The band of the Si-O stretch of OH bonded to Si (mixed with the bend of OH bonded to Si; motion of the slab's own bonds; 5 modes per cell) at the reacting site before the step O-H* + Hf(MeCp)2Me(OMe) → O-Hf(MeCp)2(OMe)* + CH4 on (101)-oriented alpha-cristobalite SiO₂ with 4.9 Q3 Si-OH surface sites per nm² (1.6 nm² supercell) was studied in rev-vdW-DF2, where its d_avg of the bonds involved in the stretching mode equals 1.644 Å.